formula; symmetry; case; functional; remark; substitution energy [eV]
LiNiGa2; Fm-3m, No. 225; Cu substituting for Ni, 1 in 8; DFT-PBEsol; -; 0.7
Sn2GeSe6; P-3m1, No. 164; Sb substituting for Sn, 1 in 8; r²SCAN+D3(BJ); -; 0.8
CoSi2; I4/mmm; Al substituting for Si, under -1.2% of biaxial strain in the (001) plane, 1 in 16; DFT-PBEsol; doubtful: it includes the strain energy of another functional's geometry; 0.4
Al6C3N2; R-3m; O substituting for N, 1 in 6; SevenNet-l3i5 (machine-learned potential); -; -1.8
Ni3Si; Pm-3m; Sn substituting for Si, 1 in 8; DFT-PBE; -; 1.5
MoP; P3m1, No. 156; Te substituting for P, under -0.8% of biaxial strain in the (0001) plane, 1 in 18; PET-MAD-S 1.6 (machine-learned potential); -; 3.3
HfTiN2; P4/mmm, No. 123; O substituting for N (next to 2 Hf and 4 Ti), 1 in 16; SevenNet-0 (machine-learned potential); -; -1.2
Hf2CN; P-1, No. 2; B substituting for C, 1 in 8; DFT-r2SCAN; -; 0.9
In2Ga4PSb5; Pm, No. 6; Mg substituting for In (next to 4 Sb), 1 in 4; DFT-r2SCAN; doubtful: it includes the strain energy of another functional's geometry; 0.1
Nb3Au; Pm-3n, No. 223; Li substituting for Au, 1 in 8; AM05; doubtful: it includes the strain energy of another functional's geometry; 1.9
Te; P3_121, No. 152; I at a substitutional site, 1 in 27; PET-OMAD-S (machine-learned potential); doubtful: it relaxed to a cell whose proportions differ from the given one's by over 8%; -0.5
PAsO4; Pnma; Si substituting for P, 1 in 8; r²SCAN+D3(BJ); -; 0.9